DFT results

bis(hexafluoroacetylacetonato)copper adsorbed on α-cristobalite SiO2(101) with 4.9 single silanols per nm², molecular adsorbate, areal density 0.61 nm⁻² by rev-vdW-DF2//r2SCAN+rVV10 (remark: the same calculation in r2SCAN+rVV10 missed its lab check) -> ΔE_ads (negative means binding) -0.99 eV
S adsorbed on Si(111):H, one H per top Si atom, θ = 0.87 nm⁻² by rev-vdW-DF2//r2SCAN+rVV10 (remark: not checked against measurements; at best metastable, as a reacted form is lower in r2SCAN+rVV10; a bond of the surface opens) -> ΔE_ads (negative means binding) -3.05 eV